Calculated properties

According to harmonic transition-state theory on r2SCAN+rVV10//rev-vdW-DF2, the reaction HCHO* → CH2* + O* on Mo(110) precovered with 1.1 PhMe per nm² (1.75 nm² cell) (remark: the same calculation in rev-vdW-DF2 missed its lab check on clean surfaces' barriers; any barrier to entering the layer is left out) has a log10 of the reaction probability per collision from the gas (300 °C, if the layer doesn't block it) of 0.0.
According to harmonic transition-state theory on rev-vdW-DF2, SiH(CH$_3$)$_3$(ads) → SiH(CH$_3$)$_2$(ads) + CH$_3$(ads) on Cl-covered Ru(0001), initial Cl coverage 5.9 atoms nm⁻² (cell cross-section 1.02 nm^2) (remark: this method missed its lab check on clean surfaces' barriers; the barrier may be too high, as the path starts above the reactants' lowest state; any barrier to entering the layer is left out; only an estimate, as no saddle converged; may be too fast, as any rise to the separated fragments isn't counted) has a log10 of the reaction probability per collision from the gas (300 °C, if the layer doesn't block it) of -5.9.